rev-vdW-DF2 run on bare hexagonal La2O3(0001), ordered monolayer of the thiol C12H26S (R-SH → RS* + H*, R = dodecyl, H* on a surface anion), 2.99 molecules per nm², 2 per cell (remark: includes a rearrangement of the surface) finished: number of gauche dihedrals in the tail chains = 0 per cell, mean count of surface attachment bonds = 2.5 per molecule, mean bond length between adsorbate S and surface La = 3.07 Å
DD-r²SCAN run on c-BN, C substituting for B paired with C substituting for B, lowest formation energy configuration for each q (remark: not checked against measurements) finished: Ω_rel at q = 0 = 2.5 Å³, lowest (most negative or least positive) strain derivative of the formation energy among defect orientations, (001) biaxial tension, q = 0 = -141 meV/%, upper bound over defect orientations of the formation energy change per unit tensile biaxial strain in the (001) plane, defect charge 0 = -15 meV/%, minimum ∂E_form/∂ε over orientations, uniaxial tension along [110] with lateral relaxation, charge state 0 = -100 meV/%, rate of change of the formation energy with uniaxial-stress tensile strain along [110], q = 0, highest value over orientations = 85 meV/%
rev-vdW-DF2 run on bilayer GaTe (GaSe type), antiparallel, AbbA CbbC, stacking notation starts at the bottom, capitals mark anions (remark: not checked against measurements; sensitive to the choice of valence shells) finished: relative energy with respect to AbbA BaaB stacking = -5.81 meV per unit cell, interlayer gap Δz between the interfacial atomic planes = 3.372 Å
HSE06 ΔSCF on r²SCAN+rVV10 geometries run on F-terminated m-HfO2(-111) (18.3 F nm⁻²), N atom (bonded to H, C and Si; one of 2 alike) of intact adsorbed SiH2(NHtBu)2, adsorbed at an areal density of 0.76/nm² (remark: not checked against measurements; the surface is metastable, as it has a lower form; a bond of the surface opens) finished: core-level N 1s binding-energy shift (relative to N bonded to H, C and Si in gaseous SiH2(NHtBu)2) = 0.14 eV
DFT-PBEsol run on bare Mo(110), band of the rock of CH3 bonded to Si (mixed with the rock of CH3 bonded to Mo and Si; the lower in wavenumber of 2 such; one mode per cell) at the reacting site before the step Cl* + SiMe3* → SiMe3Cl (earlier: SiMe3Cl dissociates at its bond to Cl), 1.1 nm² cell (remark: not checked against measurements) finished: absolute IR intensity A per cell (E-field perpendicular to the surface) = 2.3 km/mol
rev-vdW-DF2 run on *CH2CH2NCH2 → *CH2CHNCH2 + *H on Ni2Al3(10-11) (Al-terminated) (remark: not checked against measurements) finished: reaction energy for separately adsorbed reactants and products = -0.30 eV
DFT-HSE06 run on wurtzite GaN (P63mc), B on Ga's site next to interstitial Ga, charge 0, spin 1/2, about Cs symmetry, nucleus: Ga with 3 N at 1.94 to 1.95 Å and 1 B at 2.00 Å, 2.99 Å from the atom with the most spin finished: ⁶⁹Ga nuclear quadrupole coupling eQV_zz/h = -14.7 MHz, ηQ = 0.34, atomic spin population (Voronoi partitioning) = 0.101 electrons, spin-up minus spin-down s occupation in the atom's PAW sphere = 0.037 electrons, local p-channel spin population (PAW-sphere projection) = 0.068 electrons, integrated d spin density inside the atomic PAW sphere = 0.008 electrons
r²SCAN ΔSCF run on zinc-blende InP (F-43m), P on In's site next to P on In's site, charge 0, atom: P with 4 P at 2.25 to 2.82 Å, part of the defect (remark: such values missed their lab check, which had only other elements; one k-point can split like atoms by about 0.3 eV) finished: P 2p core-level shift relative to the perfect crystal = 1.83 eV, initial-state P 2p binding-energy shift with respect to the pristine crystal = 1.62 eV, ΔEB(P 2p) due to final-state effects (vs. the pristine host) = 0.21 eV
r²SCAN ΔSCF on r²SCAN+rVV10 geometries run on clean In2O3(111) (bixbyite, space group Ia-3), surface In atom (bonded to 4 O, and to F of the adsorbate; 1.0 Å below the adsorbate-free surface's top heavy atom) beside reacted F2 (split into 2 × F (on In)), adsorbed at an areal density of 0.56/nm² (remark: its lab check passed, but had no case like this; other products may be lower) finished: In 3d5/2 relative binding energy (substrate line set to zero) = 0.86 eV, initial-state contribution to the In 3d5/2 core-level shift relative to the substrate peak = 0.70 eV, final-state relaxation term in BE(In 3d5/2) − BE(substrate In 3d5/2) = 0.16 eV
r²SCAN+rVV10 run on bare α-Al2O3(0001), reaction SiH2(NHtBu)2 → SiH2(NHtBu)* + NHtBu* (dissociative adsorption), simulation cell of area 1.37 nm² finished: calculated pre-reaction bandgap of the thin slab with surface states included = 5.36 eV
DFT-r2SCAN run on MoC (P-6m2), interstitial Fe atom finished: partial charge on iron from Bader analysis = -0.02 e, μ(Fe) = 0 μ_B, V_rel = 14.1 Å³, shortest iron-carbon distance = 1.75 Å, shortest iron-molybdenum distance = 2.27 Å
r²SCAN ΔSCF run on amorphous InGaZnO_x (In/Ga/Zn molar ratio 1/4/1), O atom (of a hydroxyl; neighbours Zn at 1.99 Å (which has 4 O), Ga at 2.04 Å (5 O), Zn at 2.17 Å (4 O); H at 0.983 Å; 0.98 Å from the defect) at an O vacancy holding two H (charge +2; as one H on metal and a hydroxyl; the missing O was bonded to 1 In, 1 Ga and 1 Zn; nearest metals Ga at 2.1 Å, Zn at 2.2 Å, In at 2.7 Å, Ga at 2.8 Å and Zn at 3.1 Å) (remark: a learned potential made the glass; without the cell's charged background, about 0.2 eV higher per unit of positive charge) finished: XPS chemical shift ΔEb of the O 1s level relative to its mean in the defect-free film = 1.76 eV
r²SCAN ΔSCF on r²SCAN+rVV10 geometries run on hydroxylated monoclinic ZrO2(-111), with 4.5 bridging OH per nm², C atom (in C5H7O2; bonded to O and 2 C; one of 2 alike) of reacted acetylacetone (enol) (split into C5H7O2 (on Zr) and H (on O)), coverage 0.75 per nm² (remark: not checked against measurements; other products may be lower) finished: initial-state part of the C 1s shift (relative to C bonded to O and 2 C in gaseous Hacac, C-O 1.25 Å, C-C 1.43 to 1.50 Å) = 0.30 eV
DFT-r2SCAN run on substitutional As on the Al site near the interface of Al2O3 on cation-terminated In0.5Ga0.5As(001), 1.5 Å into the amorphous Al2O3 from interface 1, the upper cation-terminated (001) face of In0.5Ga0.5As against Al2O3, at a site bonded to 4 O (remark: one site in one model; one charge is only metastable; includes a wider rearrangement of the stack; not converged with the cell's size; the same calculation in HSE06 missed its lab check) finished: Et − Ev (0/-2), In0.5Ga0.5As = 1.26 eV, Et − Ev (-1/-2), In0.5Ga0.5As = 1.28 eV
HSE06//r²SCAN+rVV10 run on hydroxylated MgO(111) surface (13.1 bridging OH per nm²) after adsorption of 2.2 HCl per nm², reaction HCl(g) → HCl(surface, split or whole), cell area 0.92 nm² (remark: not checked against measurements) finished: avg. reaction energy, zero to current coverage = -0.73 eV, coverage-averaged reaction energy, 1.1 nm⁻² → this coverage = -0.53 eV
r²SCAN+rVV10 run on zinc blende Al0.67Sc0.33N co-doped with 4.17% Mg and 4.17% Hf on the cation sites, fully relaxed, single Al28Sc16Hf2Mg2N48 SQS (remark: not checked against measurements) finished: energy above the wurtzite phase = 121.6 meV per formula unit